First-principles data

bare RuAl (110) substrate, C atom (bonded to H, 2 C and Ru; one of 4 alike) of intact adsorbed tricarbonyl(1,3-cyclohexadiene)ruthenium, coverage 1.00 × 10¹⁴ cm⁻²
functional: RPBE ΔSCF on r²SCAN+rVV10 geometries
remark: its lab check passed, but had no case like this
C 1s BE (vs. EF, one-point calibration to experiment): 283.85 eV

anti-NiAs-type rhodium monoboride
functional: RPBE
remark: not checked against measurements
resistivity–mean free path product for transport along a, constant-λ approximation: 22.7 ×10⁻¹⁶ Ω m²
resistivity–mean free path product for transport along c, constant-λ approximation: 13.5 ×10⁻¹⁶ Ω m²
ρλ averaged over directions at constant λ: 18.5 ×10⁻¹⁶ Ω m²